DFT results

Q: What does HSE06 hybrid DFT give for substitutional Hf on the Mg site in magnesium acetylide [P4₂/mnm] (site fraction 1/16)?
A: The lattice constant a is 3.932 Å, the lattice constant c is 4.915 Å, the mean distance from the doped site to its 2 nearest neighbours is 2.239 Å and the change in volume per atom is -0.447 %.

Task: estimate the r2SCAN meta-GGA result for substitutional Mn on the Ti site (site 1 of 2) in Ti₄ZnInO₂ (titanium zinc indium oxide) [P6̄m2] (site fraction 1/16).
Answer: lattice constant a 3.019 Å, lattice constant c 13.80 Å, mean distance from the doped site to its 3 nearest neighbours 2.256 Å and change in volume per atom 0.323 %

Task: estimate the r2SCAN meta-GGA result for Au₃Sb₂ (gold antimonide) [R3̄m].
Answer: lattice constant a 4.005 Å, lattice constant c 24.23 Å, density 12.36 g/cm³, mean distance to the nearest neighbour 2.804 Å and shortest distance between two atoms 2.785 Å

Task: estimate the r²SCAN+D3(BJ) result for Pt₂Hf₂Se₅Te₃ [Pm].
Answer: lattice constant a 6.295 Å, lattice constant b 3.807 Å and lattice constant c 12.57 Å